DFT results

DD-r2SCAN run on C-type Sc2O3, substitutional F on the O site (F_{O}), net spin 0 μB at charge +1 and 1 μB at charge 0 (remark: such values missed their lab check) finished: relaxation energy (charge +1, from the geometry of charge 0) = 1.41 eV, Huang Rhys factor (charge +1, from the geometry of charge 0) = 29, effective phonon energy (charge +1, along the +1/0 configuration coordinate) = 44 meV, effective phonon energy (charge 0, along the +1/0 configuration coordinate) = 42 meV, emission width at 0 K (hole capture at charge 0) = 0.64 eV
DD-r2SCAN run on zinc-blende AlAs (F-43m), vacancy of As, net spin 1 μB at charge +2 and 0 μB at charge +1 (remark: one charge is never the lowest (negative U); such values missed their lab check) finished: relaxation energy (charge +2, from the geometry of charge +1) = 0.68 eV, Huang Rhys factor (charge +2, from the geometry of charge +1) = 38, effective phonon energy (charge +2, along the +2/+1 configuration coordinate) = 17 meV, relaxation energy (charge +1, from the geometry of charge +2) = 0.63 eV, Huang Rhys factor (charge +1, from the geometry of charge +2) = 33, effective phonon energy (charge +1, along the +2/+1 configuration coordinate) = 18 meV
HSE06 run on diamond cubic Si, Te-O pair (Te_{Si}–O_{i}), net spin 0 μB at charge +2 and 1 μB at charge +1 (remark: such values missed their lab check) finished: relaxation energy (charge +2, from the geometry of charge +1) = 0.04 eV, Huang Rhys factor (charge +2, from the geometry of charge +1) = 1.5, effective phonon energy (charge +2, along the +2/+1 configuration coordinate) = 24 meV, relaxation energy (charge +1, from the geometry of charge +2) = 0.03 eV, Huang Rhys factor (charge +1, from the geometry of charge +2) = 1.4, effective phonon energy (charge +1, along the +2/+1 configuration coordinate) = 23 meV
r²SCAN run on HfZrO4 (Pc), Mg on Hf's site next to interstitial H, net spin 1 μB at charge 0 and 0 μB at charge -1, in a metastable form at charge 0 (remark: one charge is never the lowest (negative U); from an extrapolated curve; such values missed their lab check) finished: relaxation energy (charge 0, from the geometry of charge -1) = 0.99 eV, Huang Rhys factor (charge 0, from the geometry of charge -1) = 34